Calculated properties

compound, space group, case, theory, calculated band-gap energy [eV]
In4PAsSb2, Aem2, at 1 GPa, r2SCANh, 0.60